r2SCAN shifted to the HSE06 gap with spin–orbit coupling predicts that YPbCsCl6 in P312, #149 has an index of refraction at 589 nm for light polarized perpendicular to the c-axis of 1.78 and a refractive index along the c axis at 589 nm of 1.73. r2SCAN+rVV10 shifted to the HSE06 gap gives U2AuK2Se6 in C2/m, #12 a refractive index at 589 nm for light polarized at 8° to b of 1.90, a principal refractive index at 589 nm (38° from a) of 2.32 and a n (λ = 589 nm, E at 23° to c) of 2.61.